Calculated properties

crystal & symmetry & method & density of states within about 0.4 eV of the Fermi level [states/eV per atom] & energy of mixing from La2Cu3ZnSn4 and La2Cu3CdSn4 in the P-4m2 structure [meV/atom] \\
\hline
La4Cu6ZnCdSn8 & I-42m & DFT-r2SCAN & 0.282 & 0.755 \\